Simulation summary

Q: What does transition-state theory on HSE06-D3(BJ)//r2SCAN+rVV10 give for the reaction O-H* + Hf(NMe2)4 → O-Hf(NMe2)3* + HNMe2 (Hf(NMe2)4 = tetrakis(dimethylamido)hafnium) at a full inhibitor layer of (dimethylamino)dimethyl(3,3,3-trifluoropropyl)silane (bound by SiMe2(C2H4CF3)(NMe2) + H* → SiC5H10F3* + C2H7N; 1.7 per nm²) on amorphous HfO2 surface bearing 6.7 OH groups per nm² (1.19 nm² supercell, gas pressure 10 Pa) (remark: not checked against measurements; a surface atom is drawn up, over an unknown barrier; from a constrained structure, not a true saddle; one patch of a glass that a learned potential made; the top may be a constrained point on the way into the layer; with estimated vibrations)?
A: The log₁₀ of the net reaction rate per surface site (s⁻¹) at 150 °C, side reactions ignored is -10.7, the log₁₀ of the net reaction rate per surface site (s⁻¹) at 250 °C, side reactions ignored is -9.8 and the log₁₀ of the net reaction rate per surface site (s⁻¹) at 350 °C, side reactions ignored is -9.2.

Q: What does transition-state theory on HSE06-D3(BJ)//r2SCAN+rVV10 give for H2 adsorbed on amorphous MoO3 with 4.1 OH per nm² (a model of molybdenum's native oxide), carrying the product of O-H* + MoO2(acac)2 → O-MoO2(acac)* + Hacac (1.46 nm² supercell, gas pressure 10 Pa) (remark: not checked against measurements; one patch of a glass that a learned potential made; the precursor's own reaction is doubtful)?
A: The log10 of the equilibrium fractional coverage by the intact molecule at 250 °C, ignoring reactions is -6.9.

Task: estimate the r2SCAN+rVV10 result for tetrakis(dimethylamido)hafnium adsorbed on a full inhibitor layer of butanethiol (bound by BuSH + NH2* → C4H9S* + NH3; 3.4 per nm²), less one molecule per cell, on Si(100)-(2×1), with one NH2 and one H on each dimer, and every NH2 on the same side of the row (1.18 nm² cell).
Answer: shortest Hf–H distance between the molecule and an inhibitor (Hf in the molecule, H in the inhibitor) 3.16 angstrom and precursor Hf height above the top non-hydrogen atom of the undisturbed layer 1.1 angstrom

Task: estimate the r2SCAN+rVV10 result for the reaction MoO2Cl2 → MoOCl2* + O* at a full inhibitor layer of CF3C2H4SH (bound by CF3C2H4SH → C3H4SF3* + ½ H2; 5.9 per nm²), less one molecule per cell, on pristine Mo(110) (cell footprint 1.54 nm²) (remark: the inhibitors move aside, over an unknown barrier; the reference layer relaxed to a lower form).
Answer: transition-state Bader charge of the reacting O atom -1.11 e

Task: estimate the RPBE//r2SCAN+rVV10 result for tris(methylcyclopentadienyl)yttrium adsorbed on pristine W(110) (cell footprint 1.13 nm²) (remark: not checked against measurements; crowded by its periodic images; the adsorbed molecule has a nearly broken bond).
Answer: adsorption energy of the intact molecule, negative when bound -0.39 eV

Q: What does rev-vdW-DF2//r2SCAN+rVV10 give for the reaction Ru(EtCp)2 → C14H17Ru* + H* (by C-H scission; Ru(EtCp)2 = bis(ethylcyclopentadienyl)ruthenium) at a full inhibitor layer of butyltrihydroxysilane (bound by Si(nBu)(OH)3 → SiC4H11O3* + ½ H2; 5.4 per nm²), less one molecule per cell, on pristine Cu(111) (cell footprint 1.48 nm²) (remark: not checked against measurements; a higher saddle may lie on the way; an unconfirmed saddle; the inhibitors move aside, over an unknown barrier; the reference layer relaxed to a lower form)?
A: The TS energy relative to separated reactants is 2.71 eV, the E_TS − E_IS, with the adsorbed state as initial state (IS) is 3.19 eV and the shift of the transition-state energy by the inhibitor, inhibited less uninhibited surface, each at its best site is 2.37 eV.

Task: estimate the r2SCAN+rVV10 result for H2 adsorbed on amorphous Si3N4 with 4.3 NH2 and 4.3 NH per nm², carrying the product of N-H* + CoCp2 → N-Co(C5H5)* + CpH (cell footprint 1.16 nm²) (remark: a bond of the adsorbed molecule is much longer than in the gas; includes a rearrangement of the surface; one patch of a glass that a learned potential made; the precursor's own reaction is doubtful; the reference surface relaxed to a lower form; the slab has a lower form).
Answer: shortest H–Co distance between the molecule and the surface (H in the molecule, Co in the surface) 1.54 angstrom, Δd/d_0 of the molecule's most elongated H-H bond upon adsorption 20 % and sum of the Bader net atomic charges over the adsorbed molecule -0.04 e

Q: What does HSE06-D3(BJ)//r2SCAN+rVV10 give for the reaction MoCl5 → MoCl4* + Cl* on amorphous Al2O3 with a surface F density of 7.2 nm⁻² (cell footprint 1.11 nm²) (remark: not checked against measurements; one patch of a glass that a learned potential made; the slab has a lower form)?
A: The energy of the adsorbed products relative to the separated reactants is -1.30 eV.

Task: estimate the optB88-vdW//r2SCAN+rVV10 result for the reaction Hf(NMe2)4 → C8H23HfN4* + H* (by C-H scission; Hf(NMe2)4 = tetrakis(dimethylamido)hafnium) at a full inhibitor layer of aniline (bound by aniline → C6H6N* + ½ H2; 3.0 per nm²), less one molecule per cell, on pristine Rh(111) (cell footprint 0.99 nm²) (remark: not checked against measurements; its electronic state is in doubt; r2SCAN+rVV10's magnetism here may be an artefact).
Answer: TS energy relative to separated reactants -1.07 eV, E_TS − E_IS, with the adsorbed state as initial state (IS) 0.40 eV, shift of the transition-state energy by the inhibitor, inhibited less uninhibited surface, each at its best site 1.73 eV and energy of the adsorbed products relative to the separated reactants -1.63 eV

Task: estimate the HSE06-D3(BJ)//r2SCAN+rVV10 result for the reaction MoO2Cl2 → MoO2Cl* + Cl* at a full inhibitor layer of aniline (bound by aniline + OH* → C6H6N* + H2O; 4.9 per nm²), less one molecule per cell, on hydroxyl-covered wurtzite ZnO(0001) (bridging OH coverage 5.6 nm⁻²) (cell footprint 1.44 nm²) (remark: not checked against measurements; in the adsorbed product the ligand only bridges to the surface; other bonds change too; the polar slab has an unscreened field).
Answer: energy of the adsorbed products relative to the separated reactants -1.57 eV

Q: What does transition-state theory on rev-vdW-DF2//r2SCAN+rVV10 give for the reaction C4H7O* + H2O → butanal + OH* at a full inhibitor layer of butanal (bound by butanal → C4H7O* + H*; 3.8 per nm²) on bare C54-phase TiSi2(001) (1.57 nm² supercell, gas pressure 10 Pa) (remark: r2SCAN+rVV10 missed its lab check on layers' densities and losses; the slab has a lower form)?
A: The Arrhenius activation energy for desorption of the gaseous product at 250 °C is 1.17 eV and the log10 of the desorption rate constant of the gaseous product in s⁻¹ at 250 °C is 6.4.

Task: estimate the transition-state theory on HSE06-D3(BJ)//r2SCAN+rVV10 result for the reaction O-H* + RuCpEt(CO)2 → O-Ru(C5H5)(CO)2* + C2H6 (RuCpEt(CO)2 = dicarbonyl(cyclopentadienyl)(ethyl)ruthenium) on wurtzite-type CoO(0001) surface with a bridging OH coverage of 5.7 nm⁻² (model of the native oxide of Co) (1.40 nm² supercell, gas pressure 10 Pa) (remark: r2SCAN+rVV10 missed its lab check on sticking probabilities; with estimated vibrations).
Answer: common logarithm of the forward reaction rate coefficient (per second, from the adsorbed state) at 250 °C -4.3

Task: estimate the r2SCAN+rVV10 result for the reaction [C7H8N]* + Ru(tmm)(CO)3 → [C7H8N]Ru(tmm)(CO)2* + CO (Ru(tmm)(CO)3 = tricarbonyl(trimethylenemethane)ruthenium) at a full inhibitor layer of p-toluidine (bound by toluidine → C7H8N* + ½ H2; 5.6 per nm²), less one molecule per cell, on bare TiN(100) (1.78 nm² cell) (remark: not checked against measurements; from a constrained structure, not a true saddle; its electronic state is in doubt).
Answer: E_TS − E_IS, with the adsorbed state as initial state (IS) 9.24 eV

Task: estimate the transition-state theory on HSE06-D3(BJ)//r2SCAN+rVV10 result for the reaction O-H* + Ni(dmap)2 → O-Ni(dmap)* + Hdmap (Ni(dmap)2 = bis(1-dimethylamino-2-propoxo)nickel) at a full inhibitor layer of (dimethylamino)trimethylsilane (bound by SiMe3(NMe2) + H* → SiC3H9* + C2H7N; 0.7 per nm²) on methylated a-SiO2 (SiOCH model) with 2.8 Si-CH3 and 1.4 OH per nm² (1.45 nm² supercell, gas pressure 10 Pa) (remark: not checked against measurements; an unconfirmed saddle; one patch of a glass that a learned potential made; the slab may have a lower form; with estimated vibrations).
Answer: activation energy for reaction out of the adsorbed state from the Arrhenius equation at 250 °C 0.44 eV, common logarithm of the forward reaction rate coefficient (per second, from the adsorbed state) at 250 °C 10.0 and log10 of the reactive sticking probability at 250 °C -3.1

Q: What does transition-state theory on r2SCAN+rVV10 give for Mo(C6H6)2 adsorbed on amorphous TiO2 surface bearing 4.1 OH groups per nm² (cell footprint 1.46 nm²) (remark: not checked against measurements; a structure isn't fully relaxed; an electron probably moves on adsorption; one patch of a glass that a learned potential made; the adsorbed molecule is an ion)?
A: The Arrhenius activation energy of molecular desorption at 250 °C is 1.17 eV, the base-10 logarithm of the Arrhenius A factor for non-dissociative desorption in s⁻¹ at 250 °C is 16.5, the log10 of the molecular desorption rate constant in s⁻¹ at 150 °C is 2.6, the log10 of the molecular desorption rate constant in s⁻¹ at 250 °C is 5.3, the log10 of the molecular desorption rate constant in s⁻¹ at 350 °C is 7.1 and the log10 of the molecular desorption rate constant in s⁻¹ at 450 °C is 8.3.

Q: What does HSE06-D3(BJ)//r2SCAN+rVV10 give for the reaction Si-H* + MoOCl4 → Si-Cl* + MoHOCl3 on Si0.5Ge0.5(100)-(2×1), with one H on each dimer atom (1.22 nm² cell) (remark: not checked against measurements; one random arrangement of the alloy)?
A: The energy of the adsorbed products relative to the separated reactants is -0.87 eV, the ΔE_rxn (separated reactants → separated products) is -0.43 eV and the product desorption energy is 0.44 eV.

Q: What does transition-state theory on r2SCAN+rVV10 give for MoF6 adsorbed on H-terminated Co(0001) with one H atom in every fcc hollow (cell footprint 0.84 nm²) (remark: not checked against measurements; another reaction may be faster; crowded by its periodic images; the adsorbed molecule is an ion)?
A: The Arrhenius activation energy of molecular desorption at 250 °C is 0.54 eV, the base-10 logarithm of the Arrhenius A factor for non-dissociative desorption in s⁻¹ at 250 °C is 14.3, the log10 of the molecular desorption rate constant in s⁻¹ at 150 °C is 7.9, the log10 of the molecular desorption rate constant in s⁻¹ at 250 °C is 9.1, the log10 of the molecular desorption rate constant in s⁻¹ at 350 °C is 9.9 and the log10 of the molecular desorption rate constant in s⁻¹ at 450 °C is 10.5.

Q: What does rev-vdW-DF2//r2SCAN+rVV10 give for the reaction [C4H9O3P]H* + Hf(NMe2)4 → [C4H9O3P]Hf(NMe2)3* + HNMe2 (Hf(NMe2)4 = tetrakis(dimethylamido)hafnium) at a full inhibitor layer of butylphosphonic acid (bound by BuPO3H2 + OH* → PC4H10O3* + H2O; 1.4 per nm²) on amorphous WO3 with 4.1 × 10¹⁴ OH/cm² (model of W native oxide) (cell footprint 1.46 nm²) (remark: not checked against measurements; may be too low, as electrons probably enter the slab's coarsely sampled conduction band; one patch of a glass that a learned potential made)?
A: The energy of the adsorbed products relative to the separated reactants is -2.00 eV and the ΔE_rxn (separated reactants → separated products) is -1.36 eV.

Task: estimate the transition-state theory on rev-vdW-DF2//r2SCAN+rVV10 result for the reaction Ta(NMe2)5 → Ta(NMe2)4* + NMe2* (Ta(NMe2)5 = pentakis(dimethylamido)tantalum) on distorted bare cubic TaN(100) surface (1.54 nm² supercell, gas pressure 10 Pa) (remark: this method missed its lab check on sticking probabilities; a higher saddle may lie on the way; a structure isn't fully relaxed; its electronic state is in doubt; the adsorbed molecule has a nearly broken bond; the ideal slab's distortion is peculiar to this cell; the saddle covers only part of the step; the saddle may be that of another motion).
Answer: log₁₀ of the net reaction rate per surface site (s⁻¹) at 150 °C, side reactions ignored 4.1, log₁₀ of the net reaction rate per surface site (s⁻¹) at 250 °C, side reactions ignored 4.1, log₁₀ of the net reaction rate per surface site (s⁻¹) at 350 °C, side reactions ignored 4.0 and log₁₀ of the net reaction rate per surface site (s⁻¹) at 450 °C, side reactions ignored 4.0

Q: What does r2SCAN+rVV10 give for bis(ethylcyclopentadienyl)ruthenium adsorbed on a full inhibitor layer of butanethiol (bound by BuSH + OH* → C4H9S* + H2O; 3.8 per nm²), less one molecule per cell, on native-oxide model for ruthenium consisting of a disordered RuO2 layer on Ru(0001) with 3.8 OH per square nanometre (cell footprint 1.57 nm²) (remark: one patch of a glass that a learned potential made; the reference layer relaxed to a lower form)?
A: The min. d(H···H) between adsorbate and inhibitor is 2.05 angstrom, the precursor Ru height above the top non-hydrogen atom of the undisturbed layer is 0.2 angstrom and the sum of the Bader net atomic charges over the adsorbed molecule is 0.02 e.

Task: estimate the transition-state theory on r2SCAN+rVV10 result for the reaction TiBr4 → TiBr3* + Br* at a full inhibitor layer of aniline (bound by aniline → C6H6N* + ½ H2; 1.9 per nm²), less one molecule per cell, on pristine Ru(0001) (1.57 nm² supercell, gas pressure 10 Pa) (remark: not checked against measurements; from a constrained structure, not a true saddle; other bonds change too; with estimated vibrations).
Answer: log10 of the backward rate constant (s⁻¹) at 400 °C 9.3